Simulation summary

spinel MnFe2O4 (No. 227), gap: HSE06, wavelength: 264, period: 106, width: 32, height: 160 | Meep, on r2SCAN+U with the gap of HSE06 | wire-grid extinction ratio at 264 nm: 18.7 dB | wire-grid transmittance at 264 nm: 46 %
strontium iron tungsten oxide Sr3FeWO7 (No. 107), gap: own, wavelength: 264, period: 106, width: 32, height: 160 | Meep, on r2SCAN+U | wire-grid extinction ratio at 264 nm: 16.1 dB | wire-grid transmittance at 264 nm: 58 %